First-principles data

With r²SCAN, we obtain for a Ga atom (bonded to 4 O; 3.92 Å from the defect) at interstitial H (charge +1; as a hydroxyl; nearest metals Ga at 2.3 Å, Ga at 2.4 Å, Ga at 2.5 Å, Ga at 2.7 Å and Ga at 3.1 Å) in non-crystalline Ga$_{2}$O$_{3}$ (remark: such values missed their lab check; a learned potential made the glass) a ⁷¹Ga NMR quadrupolar coupling parameter C_Q of 20.1 MHz and a quadrupole asymmetry parameter η of 0.43.
Calculations on O-site N ($\mathrm{N_{O}}$) in hafnium zirconate (HfZrO$_{4}$) (Pc) (polar orthorhombic polymorph, (001) planes occupied alternately by hafnium and zirconium, defect of net charge -1 at the oxygen position 2.12 to 2.24 Å from 2 Hf and 2.15 to 2.26 Å from 2 Zr) with r²SCAN (remark: such values missed their lab check) yield an initial-state O 1s core-level binding energy shift relative to the pristine crystal, averaged over 2 atoms at 2.6 Å from the defect center (lower value of 2 inequivalent site types at that distance) of -0.20 eV, an initial-state chemical shift of the oxygen 1s binding energy, referenced to the perfect lattice, for the atom with the higher value of 2 distinct kinds lying 2.6 Å from the centre of the defect of -0.16 eV, an O 1s ΔBE (initial state, defective minus perfect crystal, 2-atom average at 2.7 Å from the defect center) of -0.17 eV, an O 1s E$_{B}$(defective) − E$_{B}$(pristine) in the initial-state picture for an atom 2.8 Å from the defect centre of -0.19 eV, an O 1s E$_{B}$(defective) − E$_{B}$(pristine) in the initial-state picture for an atom 2.9 Å from the defect centre of -0.20 eV and an O 1s E$_{B}$(defective) − E$_{B}$(pristine) in the initial-state picture for an atom 3.2 Å from the defect centre of -0.16 eV.
Calculations on the gas-phase dissociative electron attachment e⁻ + SiH2F2 → SiHF2 + H⁻ with ωB97M-V//ωB97X-D3(BJ) (remark: not checked against measurements) yield a thermochemical threshold at 0 K of 3.33 eV.
With rev-vdW-DF2, we obtain for Al(Me-amd)(CH3)2 adsorbed on Ru(0001) (Me-amd: N,N'-dimethylacetamidinate) (remark: this method missed its lab check; a bond is so stretched that an adsorbate may be little more than its pieces; some starts fell apart, so it may be short-lived) a binding energy to the surface (negative if bound) of -2.69 eV and a formation energy ΔE$_{f}$ with respect to solid aluminum and gaseous CH$_{4}$, NH$_{3}$ and H$_{2}$ of 1.90 eV.
With GGA-PBEsol, we obtain for GaAs (F-43m) (in biaxial tension in (110), equal strains in the plane, free along its normal) an average biaxial true stress at 12% equibiaxial strain of 11.1 GPa, an average biaxial true stress at 14% equibiaxial strain of 11.7 GPa, an average biaxial true stress at 16% equibiaxial strain of 12.0 GPa, an average biaxial true stress at 18% equibiaxial strain of 12.0 GPa and an average biaxial true stress at 20% equibiaxial strain of 11.8 GPa.
Calculations on the reaction Zr(CH3)2* + F* + CH4(g) → Zr(CH3)3* + HF(g) at a top Zr atom (originally bonded to 6 F) on β-ZrF$_{4}$ (100) surface (1.54 nm² slab cell) with r2SCAN+rVV10 (remark: not checked against measurements) yield a reaction energy for uptake of the ligand of 3.13 eV.
Calculations on substitutional Mg ($\mathrm{Mg_{C}}$) in diamond (carbon) (charge +1, spin 3/2, about Td symmetry, nucleus: C with 4 C at 1.49 to 1.55 Å, 1.49 Å from the atom with the most spin, mean of 12 alike) with HSE yield an isotropic HFCC for ¹³C of -5.47 MHz, an anisotropic ¹³C HFC A$_{aniso}$ (A∥ = A$_{iso}$ + 2A_aniso) of 0.95 MHz, a spin-up minus spin-down electron count in the atom's Voronoi cell of 0.009 electrons and a s-orbital spin population in the atom's PAW sphere of -0.002 electrons.
With optB88-vdW on rev-vdW-DF2 geometries, we obtain for an ordered monolayer of the carboxylic acid C19H38O2 (R-COOH → RCOO* + ½ H2, R = octadecyl) on bare Mo(110) (remark: not checked against measurements; a small difference, which magnifies errors; at one density or more, a carboxylate has bent over, and binds through its carbon too) a ΔE per added molecule (3.58 → 4.09 molecules/nm², ΔE < 0 favorable) of -3.6 eV and a ΔE per added molecule (4.09 → 4.77 molecules/nm², ΔE < 0 favorable) of -3.5 eV.
Calculations on the gas-phase dissociative ionization e⁻ + Te(SiH3)Cl → Te(SiH3)⁺ + Cl + 2 e⁻ with CCSD(T)//ωB97X-D3(BJ) (remark: not checked against measurements) yield a thermochemical threshold at 0 K of 10.97 eV.
With ωB97X-D3(BJ), we obtain for gaseous GeI3⁻ (singlet, anion of: triiodogermyl radical) a vibrational zero-point energy of 0.051 eV.
With r2SCAN+rVV10, we obtain for a Si atom (bonded to H and 3 N, and to N of the surface) of intact adsorbed SiH(NMe2)3 on bare TiN(100) (coverage 0.86 per nm²) a d(Si–H) of 1.66 Å, a shortest Si-N bond distance of 1.75 Å, a Si-N bond length (max) of 1.97 Å, a silicon–nitrogen bond distance to the surface of 1.81 Å and a vertical distance above the highest heavy atom of the adsorbate-free surface of 2.0 Å.
With RPBE on rescaled rev-vdW-DF2 geometries, we obtain for Mo-substituted PtSi(011) (Si-terminated, one Si → Mo, site depth 5.1 Å) (b < a < c setting) (remark: the same calculation in rev-vdW-DF2 missed its lab check on pure metals) a formation energy of substitutional Mo on the Si site (referenced to the elemental solids) of 3.04 eV.